Computed values

Formula  Symmetry  System  Functional  Formation energy [eV]
monoclinic VLiF<sub>6</sub>  C2/m  neutral He interstitial, 32-atom cell, chemical potentials of the pure elements  r2SCAN+D3(BJ)-ATM  0.19